DFT results

| Crystal | Symmetry | Case | Functional | Remark | Result |
|---|---|---|---|---|---|
| LuCuSnS3 | No. 11 | - | hybrid DFT (HSE06) | without LO-TO splitting | highest optical phonon frequency at Γ 303 cm^-1 |
| ordered W0.25Mo0.75Se2 | No. 187 | uniaxial strain ∥ [11-20]: +1.5% | vdW-DF-cx | - | V/N 20.3 A^3/atom |